Computed values

r²SCAN predicts that absorbed moisture (a single H2O, molecular or as two -OH groups) in low-density amorphous InGaZnO4 at 4.75 g/cc (charge 0, as two hydroxyls, with O bonded to In at 2.08 Å, In at 2.10 Å, and O bonded to In at 2.03 Å) (remark: a learned potential made the glass) has an ω_max of the defect (harmonic, host fixed) of 3819 cm-1 and an average Bader effective charge of the O in question of -1.25 e.